Simulation summary

Ba2Pd4InGa3 in P-4m2, no. 115 by r²SCAN → R at λ = 450 nm 47 %, R at λ = 550 nm 67 %, R at λ = 633 nm 68 %, R at λ = 650 nm 70 %